DFT results

3C-SiC in F-43m, -1% uniaxial strain along [001] by Tersoff (force field) -> E_strain 0.985 meV atom⁻¹, σ (uniaxial, tension positive) -3.031 GPa
In2AlN3 in P-3m1, +3% shear strain between [0001] and [11-20] by DFT (PBEsol) -> E_strain 3.455 meV atom⁻¹, shear stress component 3.326 GPa
ZnAl2O4 spinel in Fd-3m, No. 227, uniaxial strain ε = +1.6% along [001] by rigid-ion Morse (force field) -> E_strain 1.036 meV atom⁻¹, σ (uniaxial, tension positive) 2.263 GPa
wurtzite ZnO in P6_3mc, No. 186, under uniaxial strain of +2.25% in the [0001] direction, other dimensions fixed by vdW-DF-cx -> E_strain 3.517 meV atom⁻¹, σ (uniaxial, tension positive) 4.758 GPa
hcp Re in P63/mmc, +3% biaxial strain in the (10-10) plane, other dimensions held by PET-MAD-S 1.6 (machine-learned potential) -> E_strain 49.86 meV atom⁻¹, mean in-plane stress σ∥ (positive = tensile) 18.28 GPa
cubic ZrC, uniaxial strain ε = +1.5% along [110] by MACE-MPA-0 (machine-learned potential) -> E_strain 4.074 meV atom⁻¹, σ (uniaxial, tension positive) 6.431 GPa
rock-salt NaBr, +1% biaxial strain parallel to (111) by PET-MAD-S 1.6 (machine-learned potential) -> E_strain 0.647 meV atom⁻¹, mean in-plane stress σ∥ (positive = tensile) 0.392 GPa
ordered ZnS0.5Te0.5 in P3m1, No. 156, -1% biaxial strain parallel to (0001) by MACE-MPA-0+D3(BJ) (machine-learned potential) -> E_strain 1.632 meV atom⁻¹, mean in-plane stress σ∥ (positive = tensile) -1.120 GPa
cubic AlP, +2% biaxial strain parallel to (001) by DFT (PBE) -> E_strain 6.285 meV atom⁻¹, mean in-plane stress σ∥ (positive = tensile) 2.397 GPa
zinc-blende CdTe in F-43m, No. 216, +1.5% (001) biaxial strain, out-of-plane dimension fixed by Stillinger-Weber (force field) -> E_strain 4.453 meV atom⁻¹, mean in-plane stress σ∥ (positive = tensile) 1.362 GPa
zinc-blende ZnS, +3% biaxial strain parallel to (001) by Stillinger-Weber (force field) -> E_strain 9.216 meV atom⁻¹, mean in-plane stress σ∥ (positive = tensile) 2.624 GPa
KTaO3 in Pm-3m, No. 221, +2% biaxial strain parallel to (001) by DFT (PBE) -> E_strain 13.93 meV atom⁻¹, mean in-plane stress σ∥ (positive = tensile) 8.336 GPa